Computed values

a collision-limit estimate on ωB97M-V//PBE0-D3(BJ) run on gas-phase reaction YCl2(NMe2) → YCl2 + NMe2 (remark: not checked against measurements) finished: maximum possible log10 k∞ at 200 °C, k∞ in s⁻¹ = -21.5, maximum possible log10 k∞ at 300 °C, k∞ in s⁻¹ = -14.4, maximum possible log10 k∞ at 400 °C, k∞ in s⁻¹ = -9.4
scalar-relativistic r2SCAN run on an isolated pair of neutral S and Ru atoms, lowest electronic state found, spin-unrestricted finished: ⟨S**2⟩ at r = 2 Å = 6.01
PBEsol on r2SCAN+rVV10 geometries run on unsupported (101) nanosheet comprising 6 cationic layers of t-Hf₀.₅Zr₀.₅O₂ (P42/nmc), indexed on a 3.6 × 3.6 × 5.2 Å cell, Hf and Zr in alternate planes, bare, doped with 1 Sr for Hf and 1 O vacancy per 45 Å² cell, dopants in the second cation layer (remark: not checked against measurements; the doped film is only metastable) finished: E_sol (from rock-salt SrO, releasing m-HfO₂) = -0.873 eV per Sr, vacuum-level step change ΔΔE_vac (doped minus undoped, dopant side minus opposite side) = -0.86 eV
B2GP-PLYP-D3(BJ)//ωB97X-D3(BJ) run on gas-phase ion-pair formation e⁻ + IrCp(NMe3) → IrCp⁻ + NMe3⁺ + e⁻ (remark: not checked against measurements) finished: Eth (thermochemical, 0 K) = 8.49 eV
B3LYP-D4/C-PCM run on second transition state for Si–O bond breaking in SiO₂ wet etching by aqueous HF with H₃O⁺ (cluster model SiF₃-OSiF₃), 3 further explicit waters, etchant at 1 mol/L, its parts already together, associative path; at this point: Si-O forms finished: Si–O(leaving group) distance = 1.691 Å, magnitude of the imaginary wavenumber = 48 cm⁻¹, Si-O distance (forming bond) = 2.949 Å, attack angle relative to the bond to the leaving group = 73 deg
LAK on r2SCAN geometries run on amorphous In-Ga oxide (In:Ga = 1:2), O atom (bonded to 3 Ga; 3.58 Å from the defect) at an O vacancy holding one H (charge -1; as H on metal; the missing O was bonded to 4 Ga; nearest metals Ga at 1.7 Å, Ga at 2.0 Å, Ga at 2.2 Å, Ga at 2.2 Å and Ga at 3.3 Å) (remark: such values missed their lab check; a learned potential made the glass; it may ionize in a larger cell; metals trap two of the electrons, and in HSE06 such forms are almost never as stable as charge +1) finished: ¹⁷O C_Q = 5.73 MHz
r2SCAN run on TaB₂ [P6/mmm], Cuᵢ migration finished: magnetic moment of the copper atom in the minimum-energy configuration = 0.0 μB, ground-state relaxation volume = 18.7 Å^3, d_min(Cu-B) in the lowest-energy configuration = 1.94 Å
transition-state theory on optB88-vdW//r2SCAN+rVV10 run on amorphous HfO₂ surface bearing 6.7 OH groups per nm², MoCl5 adsorbed on a full inhibitor layer of acetic acid (bound by AcOH + OH* → C2H3O2* + H2O; 6.7 per nm²), less one molecule per cell,, 1.19 nm² periodic slab, gas held at 10 Pa (remark: not checked against measurements; one patch of a glass that a learned potential made; with estimated vibrations) finished: base-10 logarithm of the equilibrium fractional coverage of the intact adsorbate at 400 °C, without reactions = -4.3
LDA run on t-phase ZrO₂ (space group P42/nmc) with 6.25 cation% Ga and 6.25 cation% V, zero stress, one Zr₂₈Ga₂V₂O₆₄ special quasirandom structure (SQS) (remark: the same calculation in r2SCAN+rVV10 missed its lab check; the tetragonal cell is distorted, and is tetragonal only on average) finished: mean static k value at fixed strain = 32.9, smallest principal component of the clamped static dielectric tensor = 20.4, intermediate principal value of the clamped static dielectric tensor = 35.9, largest eigenvalue of the static dielectric tensor at fixed strain = 42.3
RPBE ΔSCF on r2SCAN+rVV10 geometries run on pristine CoSi₂(111) terminated by a complete Si–Co–Si triple layer, O atom (bonded to H and C; donating an H bond to O) of intact adsorbed acetylacetone (enol), θ = 0.91 nm⁻² (remark: its lab check passed, but had no case like this) finished: EB(O 1s) (EF = 0, calibrated to one experimental line) = 532.85 eV
LAK on r2SCAN geometries run on amorphous InGaZnO_x (In/Ga/Zn molar ratio 1/1/4), O atom (bonded to 1 In, 1 Ga and 2 Zn; 2.67 Å from the defect) at interstitial H (charge +1; as a hydroxyl; nearest metals Zn at 2.4 Å, Ga at 2.5 Å, Zn at 2.7 Å, Zn at 2.7 Å and Zn at 2.7 Å) (remark: such values missed their lab check; a learned potential made the glass; includes a lasting rearrangement of the glass) finished: ¹⁷O C_Q = 3.29 MHz
HSE06 on r2SCAN geometries run on amorphous phase of InGaZnO₄ (3 K/ps quench), Ga atom (bonded to 5 O; 3.26 Å from the defect) at an O vacancy holding two H (charge 0; as two H on metals; the missing O was bonded to 2 In, 1 Ga and 1 Zn; nearest metals Ga at 1.7 Å, Zn at 2.0 Å, In at 2.2 Å, In at 2.6 Å and Zn at 3.3 Å) (remark: such values missed their lab check; a learned potential made the glass) finished: nuclear quadrupole coupling constant C_Q of ⁷¹Ga = 16.1 MHz
r2SCAN+rVV10 run on acetic acid adsorbed on bare β-Si3N4(0001), molecular adsorption, coverage 0.67 nm⁻² (remark: the surface is metastable, as it has a lower form; at best metastable, as a reacted form is lower in r2SCAN+rVV10) finished: deformation energy of the substrate = 1.07 eV, adsorbate deformation energy = 2.48 eV, adsorbate-slab interaction energy, excluding deformation energies = -6.42 eV, nonlocal dispersion component of E_ads = -0.33 eV
a collision-limit estimate on CCSD(T)//PBE0-D3(BJ) run on gas-phase reaction AlF3(PH3) → AlF3 + PH3 (remark: not checked against measurements) finished: maximum possible log10 k∞ at 200 °C, k∞ in s⁻¹ = 8.2, maximum possible log10 k∞ at 300 °C, k∞ in s⁻¹ = 9.7, maximum possible log10 k∞ at 400 °C, k∞ in s⁻¹ = 10.7
PBEsol + Landauer transport run on Mo/TaN/Mo via interface, bcc (110) on both sides, with ≈5 Å of melt-quenched TaN, lowest-energy structure of 3 small-cell samples, stack written from bottom to top, close-packed directions parallel (remark: the same calculation in r2SCAN missed its lab check on sharp joins of pure metals; a learned potential made the glass; the film has reacted with the leads) finished: specific resistance (resistance × area) = 2.29 fΩ m², mean reflection coefficient for electrons = 73.3 %, area-normalized Landauer conductance = 0.3199 ×10¹⁵ S/m²
PBE0-D3(BJ) run on gaseous [Pb(OH)2]2 finished: shortest centre–ligand Pb–O bond length = 2.079 Å, largest Pb-O separation between central Pb and a ligand O = 2.313 Å, IAO charge on the central Pb = 0.99 e, central-atom Pb charge from Bader charge analysis = 1.29 e, M···M distance (M = central atom) = 3.570 Å
transition-state theory on optB88-vdW//r2SCAN+rVV10 run on bare copper(100), reaction MoF6 → MoF5* + F*, 1.01 nm² periodic slab, gas held at 10 Pa (remark: r2SCAN+rVV10 missed its lab check on sticking probabilities; the product can fall back, so it assumes a further step that takes 1 s) finished: log10(net TOF / s⁻¹) at 150 °C, without competing reactions = -9.1, log10(net TOF / s⁻¹) at 250 °C, without competing reactions = -7.4, log10(net TOF / s⁻¹) at 350 °C, without competing reactions = -7.0, log10(net TOF / s⁻¹) at 450 °C, without competing reactions = -7.5
ωB97X-D3(BJ) run on gaseous GaMe2(OSiH3)⁻, doublet, anion of: dimethyl(siloxo)gallium finished: Hirshfeld atomic charge of Ga = 0.15 e, sum of Hirshfeld atomic charges within each CH3 ligand = -0.31 e, Hirshfeld charge on the siloxo ligand = -0.53 e, Hirshfeld spin on Ga = 0.72, Hirshfeld Nα − Nβ for each methyl ligand = 0.1, Hirshfeld spin population on the siloxo ligand = 0.07
ωB97M-V//PBE0-D3(BJ) run on gas-phase reaction Sb(SiH3)3 → Sb(SiH3)2 + SiH3 finished: bond dissociation enthalpy at 298 K = 250.8 kJ mol⁻¹, reaction free energy at 298 K and 1 bar = 201 kJ mol⁻¹, reaction free energy at 500 K and 1 bar = 166 kJ mol⁻¹, reaction free energy at 700 K and 1 bar = 132 kJ mol⁻¹
PBE0-D3(BJ)/SMD//B3LYP-D4 run on aqueous cleavage of the Si-O bond of SiF3-OSO2OH (a cluster model of SiO2 in sulfuric acid) by H3PO4, 3 additional explicit water molecules, 1 M etchant, associative mechanism (remark: this method missed its lab check; the change with temperature is unreliable) finished: decadic logarithm of the Eyring–Polanyi rate per bond in s⁻¹ at 80 °C with etchant at 1 mol dm⁻³ = 7.6, decadic logarithm of the Eyring–Polanyi rate per bond in s⁻¹ at 160 °C with etchant at 1 mol dm⁻³ = 8.8
ωB97M(2)//PBE0-D3(BJ) run on gas-phase reaction Al(iPr-amd)(CH3)2 → Al(iPr-amd) + C2H6, iPr-amd: N,N'-diisopropylacetamidinate (remark: not checked against measurements) finished: 298 K enthalpy of reaction = 185.1 kJ mol⁻¹
r2SCAN run on amorphous InGaZnO_x (In/Ga/Zn molar ratio 2/1/1), O atom (bonded to 4 In; 2.91 Å from the defect) at an O vacancy holding one H (charge -1; as H on metal; the missing O was bonded to 3 In and 1 Zn; nearest metals Zn at 1.8 Å, In at 2.2 Å, In at 2.7 Å, In at 2.8 Å and In at 3.4 Å) (remark: such values missed their lab check; a learned potential made the glass; it may ionize in a larger cell; metals trap two of the electrons, and in HSE06 such forms are almost never as stable as charge +1) finished: ¹⁷O C_Q = 2.48 MHz, electric field gradient asymmetry parameter = 0.59
r2SCAN+rVV10//rev-vdW-DF2 run on SiCl₃CH₃/W(110) (remark: the same calculation in rev-vdW-DF2 missed its lab check) finished: ΔE_ads (negative for stable adsorption) = -0.78 eV, formation energy relative to CH₄(g), SiH₄(g), HCl(g) and H₂(g) = -3.27 eV
HSE06 run on α-quartz SiO2 [P3221], C on Si's site next to a vacancy of Si, charge -3, spin 1/2, about C1 symmetry, nucleus: Si with 4 O at 1.58 to 1.65 Å, 3.59 Å from the atom with the most spin (remark: HSE06, which gave the structure, may spread the hole too far) finished: integrated spin magnetization in the atom's Voronoi volume = 0.013 electrons, site-projected net spin of s character (PAW sphere) = 0.003 electrons, spin-up minus spin-down p occupation in the atom's PAW sphere = 0.006 electrons, Nd↑ − Nd↓ in the atom's PAW sphere = 0.007 electrons
rev-vdW-DF2 run on SiH4 adsorbed on Si-terminated TiSi(210) (axes b < c < a) (remark: this method missed its lab check) finished: ΔE_ads (negative for stable adsorption) = -1.13 eV
PBEsol (partly with r2SCAN force constants) + T-matrix and Boltzmann transport run on BN [F4̄3m], P in an interstitial position, q = +1, without phonon-carrier scattering (remark: the same calculation in r2SCAN missed its lab check on dopants that give free carriers; the defect's scattering is probably a little low) finished: lattice thermal conductivity κL (300 K, 1e17 defects/cm³) = 864 W/(m·K), lattice thermal conductivity at 300 K for a defect concentration of 1 × 10¹⁸ cm⁻³ = 827 W/(m·K), lattice heat conductivity for 1 × 10¹⁹ defects per cubic centimeter at 300 K = 614 W/(m·K), lattice heat conductivity for 1 × 10²⁰ defects per cubic centimetre at 300 K = 247 W/(m·K)
r2SCAN+rVV10 run on amorphous Al₂O₃ bearing 7.2 OH groups per square nanometer, surface O atom (bonded to H and Al, and to In of the adsorbate; level with the adsorbate-free surface's top heavy atom) beside intact adsorbed InMe3, θ = 0.90 nm⁻² (remark: one small patch, and a learned potential made the glass; the surface is metastable, as it has a lower form; at best metastable, as a reacted form is lower; a bond of the surface opens) finished: length of the O–H bond = 0.96 Å, length of the O–Al bond = 1.77 Å, O(surface)-In(adsorbate) bond distance = 2.29 Å
r2SCAN molecular dynamics run on bare Mo(110) slab, one impact of a neutral 15 eV Ar atom, perpendicular incidence, nominal impact point 0.1 Å from the midpoint of the top layer's widest interatomic gap, incidence axis 1.56 and 1.72 Å from Mo atoms in that layer, Ts = 0 K, depth zero at the host's topmost atom and increasing into the bulk (remark: one trajectory, not a mean) finished: potential energy change ΔV at 49.9 fs along the trajectory = 10.18 eV, potential energy change ΔV at 77.5 fs along the trajectory = 7.58 eV, potential energy change ΔV at 96.1 fs along the trajectory = 7.88 eV, potential energy change ΔV at 113.1 fs along the trajectory = 8.15 eV, potential energy change ΔV at 129.8 fs along the trajectory = 9.04 eV, potential energy change ΔV at 146.4 fs along the trajectory = 8.95 eV
r2SCAN+rVV10 with PBEsol's Born charges and ε∞ run on CdZrO₃ perovskite, single-domain R3c phase at 0 K, strain fixed at the stress-free geometry, pseudocubic a ≤ b ≤ c (remark: not checked against measurements) finished: εs along a = 27.1, static dielectric constant along b = 27.1, zero-frequency relative permittivity for E ∥ c = 27.1
PBE0-D3(BJ)/SMD//B3LYP-D4 run on Ge(GeH₃)₂F-GeH₃ + HF reaction in water (Ge-Ge cleavage, Ge cluster model), 3 more waters included explicitly, 1 mol dm⁻³ etchant, proceeds directly with no adduct (remark: this method missed its lab check; the change with temperature is unreliable; ωB97M-V's barriers for Ge and SiGe are far above those from measured etch rates) finished: decadic logarithm of the Eyring–Polanyi rate per bond in s⁻¹ at 80 °C with etchant at 1 mol dm⁻³ = -11.1
r2SCAN run on amorphous InGaZnO_x (In/Ga/Zn molar ratio 1/4/1), Ga atom (bonded to 4 O; 3.77 Å from the defect) at an O vacancy holding one H (charge +1; as H on metal; the missing O was bonded to 3 Ga; nearest metals Ga at 1.8 Å, Ga at 2.3 Å, Ga at 2.8 Å, Ga at 3.0 Å and Ga at 3.1 Å) (remark: not checked against measurements; a learned potential made the glass; without the cell's charged background, about 0.2 eV higher per unit of positive charge; with the core hole its sign may differ) finished: initial-state ΔBE(Ga 1s) vs. the Ga mean in the defect-free film = 0.13 eV, initial-state chemical shift of the Ga 1s XPS binding energy from the same atom's defect-free value = -0.08 eV
transition-state theory on optB88-vdW//r2SCAN+rVV10 run on amorphous TiO2 with 4.1 OH per nm², bis(ethylcyclopentadienyl)ruthenium adsorbed on a full inhibitor layer of acetylacetone (enol) (bound by Hacac + OH* → C5H7O2* + H2O; 2.0 per nm²), less one molecule per cell,, 1.46 nm² cell, gas at 10 Pa (remark: not checked against measurements; one patch of a glass that a learned potential made; with estimated vibrations) finished: base-10 logarithm of the equilibrium fractional coverage of the intact adsorbate at 250 °C, without reactions = -3.5